{"formula": "La4SbTe3", "sg": "Cmmm", "xc": "PET-MAD-S 1.6 (machine-learned potential)", "lowest zone-center optical phonon frequency (negative if imaginary) [cm⁻¹]": 44.91}
{"formula": "CuPtF4", "sg": "Immm", "xc": "GGA-PBEsol", "lowest zone-center optical phonon frequency (negative if imaginary) [cm⁻¹]": -63.00}
{"formula": "PdCoFeV", "sg": "Pmmm", "xc": "r²SCAN", "remark": "doubtful", "lowest zone-center optical phonon frequency (negative if imaginary) [cm⁻¹]": 145.8}
{"formula": "PtCo8", "sg": "I4/mmm", "xc": "MACE-MPA-0 (machine-learned potential)", "lowest zone-center optical phonon frequency (negative if imaginary) [cm⁻¹]": 119.2}
{"formula": "Zr3TiSe", "sg": "Pm-3m", "xc": "N12", "lowest zone-center optical phonon frequency (negative if imaginary) [cm⁻¹]": -50.38}
{"formula": "CoPd2Ni2", "sg": "I4mm", "xc": "PET-OMat-S (machine-learned potential)", "lowest zone-center optical phonon frequency (negative if imaginary) [cm⁻¹]": 94.47}
{"formula": "C8H20AsLiO4", "sg": "C2/c", "case": "at 12 gigapascals", "xc": "rVV10", "lowest zone-center optical phonon frequency (negative if imaginary) [cm⁻¹]": 40.64}
{"formula": "Mo5Ti2", "sg": "C2/m", "xc": "PET-OMAD-S (machine-learned potential)", "lowest zone-center optical phonon frequency (negative if imaginary) [cm⁻¹]": 139.3}